Calculated properties

scalar-relativistic r²SCAN run on Ne–Nb pair (neutral atoms, isolated), lowest of the calculated electronic states finished: ΔE from the lowest to the next-lowest electronic configuration found at R = 1.3 Å = 0.35 eV, ΔE from the lowest to the next-lowest electronic configuration found at R = 1.4 Å = 0.07 eV, ΔE from the lowest to the next-lowest electronic configuration found at R = 1.5 Å = 0.45 eV, ΔE from the lowest to the next-lowest electronic configuration found at R = 1.6 Å = 0.74 eV, ΔE from the lowest to the next-lowest electronic configuration found at R = 1.8 Å = 0.87 eV, ΔE from the lowest to the next-lowest electronic configuration found at R = 2 Å = 0.88 eV
scalar-relativistic r²SCAN run on Mn–Xe pair (neutral atoms, isolated), lowest of the calculated electronic states finished: ΔE from the lowest to the next-lowest electronic configuration found at R = 1.4 Å = 0.36 eV, ΔE from the lowest to the next-lowest electronic configuration found at R = 1.5 Å = 0.19 eV, ΔE from the lowest to the next-lowest electronic configuration found at R = 1.6 Å = 0.07 eV, ΔE from the lowest to the next-lowest electronic configuration found at R = 1.8 Å = 0.19 eV, ΔE from the lowest to the next-lowest electronic configuration found at R = 2 Å = 0.59 eV, ΔE from the lowest to the next-lowest electronic configuration found at R = 2.2 Å = 0.56 eV
scalar-relativistic r²SCAN run on Mg–Bi pair (neutral atoms, isolated), lowest of the calculated electronic states finished: ΔE from the lowest to the next-lowest electronic configuration found at R = 2.4 Å = 0.17 eV, ΔE from the lowest to the next-lowest electronic configuration found at R = 2.6 Å = 0.18 eV
scalar-relativistic r²SCAN run on O–Cs pair (neutral atoms, isolated), lowest of the calculated electronic states finished: ΔE from the lowest to the next-lowest electronic configuration found at R = 0.3 Å = 0.91 eV, ΔE from the lowest to the next-lowest electronic configuration found at R = 0.4 Å = 0.12 eV, ΔE from the lowest to the next-lowest electronic configuration found at R = 0.45 Å = 0.20 eV, ΔE from the lowest to the next-lowest electronic configuration found at R = 0.5 Å = 0.55 eV
scalar-relativistic r²SCAN run on an isolated pair of neutral Ar and Rb atoms, lowest electronic state found finished: ΔE from the lowest to the next-lowest electronic configuration found at R = 1.3 Å = 0.53 eV
scalar-relativistic r²SCAN run on Co–Cd pair (neutral atoms, isolated), lowest of the calculated electronic states finished: ΔE from the lowest to the next-lowest electronic configuration found at R = 2.2 Å = 0.16 eV, ΔE from the lowest to the next-lowest electronic configuration found at R = 2.4 Å = 0.11 eV
scalar-relativistic r²SCAN run on Ni–Ru pair (neutral atoms, isolated), lowest of the calculated electronic states finished: ΔE from the lowest to the next-lowest electronic configuration found at R = 1.6 Å = 0.35 eV, ΔE from the lowest to the next-lowest electronic configuration found at R = 1.8 Å = 0.58 eV, ΔE from the lowest to the next-lowest electronic configuration found at R = 2 Å = 0.48 eV
scalar-relativistic r²SCAN run on H–Ta pair (neutral atoms, isolated), lowest of the calculated electronic states finished: ΔE from the lowest to the next-lowest electronic configuration found at R = 0.3 Å = 0.45 eV, ΔE from the lowest to the next-lowest electronic configuration found at R = 0.35 Å = 0.32 eV, ΔE from the lowest to the next-lowest electronic configuration found at R = 0.4 Å = 0.11 eV, ΔE from the lowest to the next-lowest electronic configuration found at R = 0.45 Å = 0.08 eV, ΔE from the lowest to the next-lowest electronic configuration found at R = 0.5 Å = 0.30 eV, ΔE from the lowest to the next-lowest electronic configuration found at R = 0.6 Å = 0.02 eV
scalar-relativistic r²SCAN run on Fe–Ba pair (neutral atoms, isolated), lowest of the calculated electronic states finished: ΔE from the lowest to the next-lowest electronic configuration found at R = 1.6 Å = 0.06 eV, ΔE from the lowest to the next-lowest electronic configuration found at R = 1.8 Å = 0.24 eV, ΔE from the lowest to the next-lowest electronic configuration found at R = 2.2 Å = 0.13 eV
scalar-relativistic r²SCAN run on an isolated pair of neutral Xe and Pb atoms, lowest electronic state found finished: ΔE from the lowest to the next-lowest electronic configuration found at R = 1.1 Å = 0.97 eV, ΔE from the lowest to the next-lowest electronic configuration found at R = 3.25 Å = 0.64 eV
scalar-relativistic r²SCAN run on Ne–In pair (neutral atoms, isolated), lowest of the calculated electronic states finished: ΔE from the lowest to the next-lowest electronic configuration found at R = 0.7 Å = 0.53 eV, ΔE from the lowest to the next-lowest electronic configuration found at R = 0.8 Å = 0.26 eV, ΔE from the lowest to the next-lowest electronic configuration found at R = 0.9 Å = 0.87 eV, ΔE from the lowest to the next-lowest electronic configuration found at R = 1 Å = 0.43 eV, ΔE from the lowest to the next-lowest electronic configuration found at R = 2.2 Å = 0.93 eV, ΔE from the lowest to the next-lowest electronic configuration found at R = 2.4 Å = 0.69 eV
scalar-relativistic r²SCAN run on C–Sn pair (neutral atoms, isolated), lowest of the calculated electronic states finished: ΔE from the lowest to the next-lowest electronic configuration found at R = 1.5 Å = 0.54 eV, ΔE from the lowest to the next-lowest electronic configuration found at R = 1.6 Å = 0.07 eV, ΔE from the lowest to the next-lowest electronic configuration found at R = 1.8 Å = 0.93 eV
scalar-relativistic r²SCAN run on Nb–Ir pair (neutral atoms, isolated), lowest of the calculated electronic states finished: ΔE from the lowest to the next-lowest electronic configuration found at R = 0.8 Å = 0.55 eV, ΔE from the lowest to the next-lowest electronic configuration found at R = 0.9 Å = 0.78 eV, ΔE from the lowest to the next-lowest electronic configuration found at R = 1 Å = 0.61 eV, ΔE from the lowest to the next-lowest electronic configuration found at R = 1.1 Å = 0.35 eV, ΔE from the lowest to the next-lowest electronic configuration found at R = 1.2 Å = 0.01 eV, ΔE from the lowest to the next-lowest electronic configuration found at R = 1.3 Å = 0.17 eV
scalar-relativistic r²SCAN run on Ag–Os pair (neutral atoms, isolated), lowest of the calculated electronic states finished: ΔE from the lowest to the next-lowest electronic configuration found at R = 0.45 Å = 0.17 eV, ΔE from the lowest to the next-lowest electronic configuration found at R = 0.5 Å = 0.50 eV, ΔE from the lowest to the next-lowest electronic configuration found at R = 0.6 Å = 0.53 eV, ΔE from the lowest to the next-lowest electronic configuration found at R = 0.7 Å = 0.11 eV, ΔE from the lowest to the next-lowest electronic configuration found at R = 0.8 Å = 0.51 eV, ΔE from the lowest to the next-lowest electronic configuration found at R = 0.9 Å = 0.87 eV
scalar-relativistic r²SCAN run on Cd–W pair (neutral atoms, isolated), lowest of the calculated electronic states finished: ΔE from the lowest to the next-lowest electronic configuration found at R = 0.4 Å = 0.94 eV, ΔE from the lowest to the next-lowest electronic configuration found at R = 0.45 Å = 0.23 eV, ΔE from the lowest to the next-lowest electronic configuration found at R = 0.5 Å = 0.28 eV, ΔE from the lowest to the next-lowest electronic configuration found at R = 0.6 Å = 0.30 eV, ΔE from the lowest to the next-lowest electronic configuration found at R = 0.7 Å = 0.92 eV, ΔE from the lowest to the next-lowest electronic configuration found at R = 0.8 Å = 0.59 eV
scalar-relativistic r²SCAN run on V–Sr pair (neutral atoms, isolated), lowest of the calculated electronic states finished: ΔE from the lowest to the next-lowest electronic configuration found at R = 1.5 Å = 0.08 eV, ΔE from the lowest to the next-lowest electronic configuration found at R = 1.6 Å = 0.21 eV, ΔE from the lowest to the next-lowest electronic configuration found at R = 1.8 Å = 0.70 eV, ΔE from the lowest to the next-lowest electronic configuration found at R = 2 Å = 0.62 eV, ΔE from the lowest to the next-lowest electronic configuration found at R = 2.2 Å = 0.41 eV, ΔE from the lowest to the next-lowest electronic configuration found at R = 2.4 Å = 0.34 eV
scalar-relativistic r²SCAN run on Li–Br pair (neutral atoms, isolated), lowest of the calculated electronic states finished: ΔE from the lowest to the next-lowest electronic configuration found at R = 0.1 Å = 0.16 eV, ΔE from the lowest to the next-lowest electronic configuration found at R = 0.125 Å = 0.04 eV, ΔE from the lowest to the next-lowest electronic configuration found at R = 0.15 Å = 0.28 eV, ΔE from the lowest to the next-lowest electronic configuration found at R = 0.2 Å = 0.51 eV, ΔE from the lowest to the next-lowest electronic configuration found at R = 0.25 Å = 0.54 eV, ΔE from the lowest to the next-lowest electronic configuration found at R = 0.3 Å = 0.59 eV
scalar-relativistic r²SCAN run on Li–Au pair (neutral atoms, isolated), lowest of the calculated electronic states finished: ΔE from the lowest to the next-lowest electronic configuration found at R = 0.4 Å = 0.40 eV, ΔE from the lowest to the next-lowest electronic configuration found at R = 0.45 Å = 0.52 eV, ΔE from the lowest to the next-lowest electronic configuration found at R = 0.5 Å = 0.57 eV, ΔE from the lowest to the next-lowest electronic configuration found at R = 0.6 Å = 0.60 eV, ΔE from the lowest to the next-lowest electronic configuration found at R = 0.7 Å = 0.64 eV, ΔE from the lowest to the next-lowest electronic configuration found at R = 0.8 Å = 0.72 eV
scalar-relativistic r²SCAN run on an isolated pair of neutral Pd and La atoms, lowest electronic state found finished: ΔE from the lowest to the next-lowest electronic configuration found at R = 0.35 Å = 0.98 eV, ΔE from the lowest to the next-lowest electronic configuration found at R = 0.45 Å = 0.26 eV, ΔE from the lowest to the next-lowest electronic configuration found at R = 0.6 Å = 0.62 eV, ΔE from the lowest to the next-lowest electronic configuration found at R = 0.7 Å = 0.02 eV, ΔE from the lowest to the next-lowest electronic configuration found at R = 0.8 Å = 0.04 eV, ΔE from the lowest to the next-lowest electronic configuration found at R = 0.9 Å = 0.08 eV
scalar-relativistic r²SCAN run on Si–Fe pair (neutral atoms, isolated), lowest of the calculated electronic states finished: ΔE from the lowest to the next-lowest electronic configuration found at R = 1.8 Å = 0.10 eV, ΔE from the lowest to the next-lowest electronic configuration found at R = 2 Å = 0.11 eV
scalar-relativistic r²SCAN run on Pd–Xe pair (neutral atoms, isolated), lowest of the calculated electronic states finished: ΔE from the lowest to the next-lowest electronic configuration found at R = 0.35 Å = 0.71 eV, ΔE from the lowest to the next-lowest electronic configuration found at R = 0.4 Å = 0.73 eV, ΔE from the lowest to the next-lowest electronic configuration found at R = 0.5 Å = 0.31 eV, ΔE from the lowest to the next-lowest electronic configuration found at R = 0.6 Å = 0.35 eV, ΔE from the lowest to the next-lowest electronic configuration found at R = 0.7 Å = 0.24 eV, ΔE from the lowest to the next-lowest electronic configuration found at R = 0.8 Å = 0.09 eV
scalar-relativistic r²SCAN run on Cr–Ag pair (neutral atoms, isolated), lowest of the calculated electronic states finished: ΔE from the lowest to the next-lowest electronic configuration found at R = 0.25 Å = 0.60 eV, ΔE from the lowest to the next-lowest electronic configuration found at R = 0.35 Å = 0.71 eV, ΔE from the lowest to the next-lowest electronic configuration found at R = 0.5 Å = 0.96 eV, ΔE from the lowest to the next-lowest electronic configuration found at R = 0.6 Å = 0.10 eV, ΔE from the lowest to the next-lowest electronic configuration found at R = 0.7 Å = 0.39 eV, ΔE from the lowest to the next-lowest electronic configuration found at R = 0.8 Å = 0.38 eV
scalar-relativistic r²SCAN run on Y–Ru pair (neutral atoms, isolated), lowest of the calculated electronic states finished: ΔE from the lowest to the next-lowest electronic configuration found at R = 0.3 Å = 0.61 eV, ΔE from the lowest to the next-lowest electronic configuration found at R = 0.4 Å = 0.77 eV, ΔE from the lowest to the next-lowest electronic configuration found at R = 0.45 Å = 0.33 eV, ΔE from the lowest to the next-lowest electronic configuration found at R = 0.5 Å = 0.62 eV, ΔE from the lowest to the next-lowest electronic configuration found at R = 0.6 Å = 0.73 eV, ΔE from the lowest to the next-lowest electronic configuration found at R = 0.7 Å = 0.63 eV
scalar-relativistic r²SCAN run on Ni–Zr pair (neutral atoms, isolated), lowest of the calculated electronic states finished: ΔE from the lowest to the next-lowest electronic configuration found at R = 1.1 Å = 0.23 eV, ΔE from the lowest to the next-lowest electronic configuration found at R = 1.2 Å = 0.07 eV, ΔE from the lowest to the next-lowest electronic configuration found at R = 1.3 Å = 0.02 eV, ΔE from the lowest to the next-lowest electronic configuration found at R = 1.4 Å = 0.02 eV, ΔE from the lowest to the next-lowest electronic configuration found at R = 1.5 Å = 0.08 eV, ΔE from the lowest to the next-lowest electronic configuration found at R = 1.6 Å = 0.19 eV